Task: estimate the HSE06 with spin–orbit coupling result for electrons as charge carriers in orthorhombic ordered Mg2.5Zn0.5N2 (space group Pmmn).
Answer: thermoelectric power at room temperature and a carrier density of 1e+18 cm⁻³ -288 uV/K, thermoelectric power at room temperature and a carrier density of 1e+19 cm⁻³ -116 uV/K and thermoelectric power at room temperature and a carrier density of 1e+20 cm⁻³ -30 uV/K

Task: estimate the r2SCAN with spin–orbit coupling result for electrons as charge carriers in NaInSi2O6 clinopyroxene.
Answer: thermoelectric power at room temperature and a carrier density of 1e+18 cm⁻³ -387 uV/K, thermoelectric power at room temperature and a carrier density of 1e+19 cm⁻³ -198 uV/K and thermoelectric power at room temperature and a carrier density of 1e+20 cm⁻³ -61 uV/K

Task: estimate the HSE06 with spin–orbit coupling result for electrons in Ti3AlC2 (space group P63/mmc).
Answer: thermoelectric power at room temperature and a carrier density of 1e+18 cm⁻³ 8 uV/K, thermoelectric power at room temperature and a carrier density of 1e+19 cm⁻³ 8 uV/K, thermoelectric power at room temperature and a carrier density of 1e+20 cm⁻³ 8 uV/K and thermoelectric power at room temperature and a carrier density of 1e+21 cm⁻³ 2 uV/K

Q: What does HSE06 with spin–orbit coupling give for electrons as charge carriers in β-NaAlO2?
A: The thermoelectric power at room temperature and a carrier density of 1e+18 cm⁻³ is -386 uV/K, the thermoelectric power at room temperature and a carrier density of 1e+19 cm⁻³ is -197 uV/K and the thermoelectric power at room temperature and a carrier density of 1e+20 cm⁻³ is -60 uV/K.

Task: estimate the r2SCAN with spin–orbit coupling result for positive charge carriers (holes) in Ruddlesden–Popper Na2La2Ti3O10.
Answer: thermoelectric power at room temperature and a carrier density of 1e+18 cm⁻³ 772 uV/K, thermoelectric power at room temperature and a carrier density of 1e+19 cm⁻³ 573 uV/K, thermoelectric power at room temperature and a carrier density of 1e+20 cm⁻³ 377 uV/K and thermoelectric power at room temperature and a carrier density of 1e+21 cm⁻³ 189 uV/K

Q: What does HSE06 with spin–orbit coupling give for positive charge carriers (holes) in brannerite-type ZnV2O6?
A: The thermoelectric power at room temperature and a carrier density of 1e+18 cm⁻³ is 621 uV/K, the thermoelectric power at room temperature and a carrier density of 1e+19 cm⁻³ is 423 uV/K, the thermoelectric power at room temperature and a carrier density of 1e+20 cm⁻³ is 232 uV/K and the thermoelectric power at room temperature and a carrier density of 1e+21 cm⁻³ is 81 uV/K.

Task: estimate the r2SCAN with spin–orbit coupling result for electrons as charge carriers in tetragonal Sr2Ca2BiSbO (space group I4mm) (remark: The undoped crystal's own electrons and holes change the coefficient by 10 μV/K or more up to 10¹⁸ per cm³ at 900 K, and the second set's often at heavier doping and lower temperature too. Those values hang on the gap, and on giving electrons and holes the same relaxation time. r2SCAN usually makes a gap too narrow. HSE06 gives these bands a gap of 0.90 eV).
Answer: thermoelectric power at room temperature and a carrier density of 1e+18 cm⁻³ -329 uV/K, thermoelectric power at room temperature and a carrier density of 1e+19 cm⁻³ -149 uV/K and thermoelectric power at room temperature and a carrier density of 1e+20 cm⁻³ -44 uV/K

Task: estimate the HSE06 with spin–orbit coupling result for electrons as charge carriers in orthorhombic CsTaB2O6 (space group Pmn2_1).
Answer: thermoelectric power at room temperature and a carrier density of 1e+18 cm⁻³ -466 uV/K, thermoelectric power at room temperature and a carrier density of 1e+19 cm⁻³ -273 uV/K, thermoelectric power at room temperature and a carrier density of 1e+20 cm⁻³ -118 uV/K and thermoelectric power at room temperature and a carrier density of 1e+21 cm⁻³ -41 uV/K

Task: estimate the r2SCAN with spin–orbit coupling result for electrons as charge carriers in monoclinic Zn2Ge2AsP3 (space group C2).
Answer: thermoelectric power at room temperature and a carrier density of 1e+18 cm⁻³ -525 uV/K, thermoelectric power at room temperature and a carrier density of 1e+19 cm⁻³ -331 uV/K, thermoelectric power at room temperature and a carrier density of 1e+20 cm⁻³ -161 uV/K and thermoelectric power at room temperature and a carrier density of 1e+21 cm⁻³ -57 uV/K

Task: estimate the r2SCAN with spin–orbit coupling result for electrons as charge carriers in orthorhombic Ca3Zr2O7 (space group Cmcm).
Answer: thermoelectric power at room temperature and a carrier density of 1e+18 cm⁻³ -499 uV/K, thermoelectric power at room temperature and a carrier density of 1e+19 cm⁻³ -303 uV/K, thermoelectric power at room temperature and a carrier density of 1e+20 cm⁻³ -123 uV/K and thermoelectric power at room temperature and a carrier density of 1e+21 cm⁻³ -32 uV/K

Task: estimate the r2SCAN with spin–orbit coupling result for electrons as charge carriers in brannerite-type MgV2O6 (space group C2/m).
Answer: thermoelectric power at room temperature and a carrier density of 1e+18 cm⁻³ -777 uV/K, thermoelectric power at room temperature and a carrier density of 1e+19 cm⁻³ -579 uV/K, thermoelectric power at room temperature and a carrier density of 1e+20 cm⁻³ -381 uV/K and thermoelectric power at room temperature and a carrier density of 1e+21 cm⁻³ -189 uV/K

Task: estimate the r2SCAN with spin–orbit coupling result for electrons as charge carriers in orthorhombic KGaH2 (space group Cmcm).
Answer: thermoelectric power at room temperature and a carrier density of 1e+18 cm⁻³ -344 uV/K, thermoelectric power at room temperature and a carrier density of 1e+19 cm⁻³ -162 uV/K and thermoelectric power at room temperature and a carrier density of 1e+20 cm⁻³ -49 uV/K

Q: What does HSE06 with spin–orbit coupling give for positive charge carriers (holes) in monoclinic Sr3B2S6 (space group C2/c)?
A: The thermoelectric power at room temperature and a carrier density of 1e+18 cm⁻³ is 638 uV/K, the thermoelectric power at room temperature and a carrier density of 1e+19 cm⁻³ is 440 uV/K, the thermoelectric power at room temperature and a carrier density of 1e+20 cm⁻³ is 242 uV/K and the thermoelectric power at room temperature and a carrier density of 1e+21 cm⁻³ is 54 uV/K.

Task: estimate the HSE06 with spin–orbit coupling result for electrons as charge carriers in tetragonal HgAl2S4 (space group I-4).
Answer: thermoelectric power at room temperature and a carrier density of 1e+18 cm⁻³ -330 uV/K, thermoelectric power at room temperature and a carrier density of 1e+19 cm⁻³ -149 uV/K and thermoelectric power at room temperature and a carrier density of 1e+20 cm⁻³ -41 uV/K

Q: What does HSE06 with spin–orbit coupling give for electrons as charge carriers in davidlloydite (Zn3(AsO4)2·4H2O)?
A: The thermoelectric power at room temperature and a carrier density of 1e+18 cm⁻³ is -385 uV/K, the thermoelectric power at room temperature and a carrier density of 1e+19 cm⁻³ is -196 uV/K and the thermoelectric power at room temperature and a carrier density of 1e+20 cm⁻³ is -60 uV/K.

Q: What does r2SCAN with spin–orbit coupling give for electrons in RhPO4 (space group Imma)?
A: The thermoelectric power at room temperature and a carrier density of 1e+18 cm⁻³ is -664 uV/K, the thermoelectric power at room temperature and a carrier density of 1e+19 cm⁻³ is -467 uV/K, the thermoelectric power at room temperature and a carrier density of 1e+20 cm⁻³ is -276 uV/K and the thermoelectric power at room temperature and a carrier density of 1e+21 cm⁻³ is -94 uV/K.